First-principles data

With r²SCAN, we obtain for Co3Ni3Cd2N2 (Pmmm) (+4.5% uniaxial strain along [100]) a density of states within about 0.2 eV of the Fermi level of 0.486 states/eV per atom, a spin polarisation near the Fermi level of -57.87 % and a largest spin moment on one atom of 1.418 μB.

Calculations on ordered YPt4Ga0.5Al0.5 (Cmmm) (at the lattice parameters of Y2Ni8GaAl) with r²SCAN yield a density of states within about 0.4 eV of the Fermi level of 0.296 states/eV per atom.